First-principles data

r2SCAN predicts that SiO₂ [I-42d] has an average Si Bader charge of 3.37 e and an average O Bader charge of -1.68 e.
r2SCAN gives CaZn₂Ti₂O₇ [Imm2] a hole effective mass along a of 2.1 m₀, an effective mass of holes in the b direction of 18 m₀ and an effective hole mass along the crystallographic c axis of 32 m₀.
r2SCAN gives FeIrSe₄ [P2₁/c] a magnitude of the spin contribution to the iron magnetic moment in the presence of SOC of 2.97 Bohr magnetons.
r2SCAN predicts that Pt₂ZnIn₂ [P-3m1] has an electronic DOS at the Fermi energy of 0.28 per eV per atom.